Task: estimate the r²SCAN result for PtHg$_2$ (P4/mmm) ([110] axis strained uniaxially by -3%).
Answer: avg. transverse strain ε$_T$ 1.242 %

Task: estimate the GGA-PBE result for Mn$_2$FeZnC (P4/mmm) ([001] axis strained uniaxially by +0.8%).
Answer: avg. transverse strain ε$_T$ -0.244 %

Q: What does LDA give for PtZnAl$_4$ (I422) ([001] axis strained uniaxially by -0.8%)?
A: The avg. transverse strain ε$_T$ is 0.214 %.

Q: What does GGA-PBE give for Mg2ZnO3 (P-3m1) (-3.6% uniaxial strain along [0001])?
A: The avg. transverse strain ε$_T$ is 0.803 %.

Q: What does GGA-PBEsol give for HfTiNbN$_3$ (I4mm) ([110] axis strained uniaxially by -0.5%)?
A: The avg. transverse strain ε$_T$ is 0.091 %.

Task: estimate the GGA-PBEsol result for Ti5Ge3 (P63/mcm) (+1.5% uniaxial strain along [0001]).
Answer: avg. transverse strain ε$_T$ -0.203 %

Task: estimate the GGA-PBEsol result for GeSi$_4$C$_5$ (I$\bar{4}$m2) ([110] axis strained uniaxially by +1.2%).
Answer: avg. transverse strain ε$_T$ -0.304 %

Task: estimate the GGA-PBEsol result for SnS$_2$ (stannic sulfide) (I4/m) ([001] axis strained uniaxially by +0.75%).
Answer: avg. transverse strain ε$_T$ -0.323 %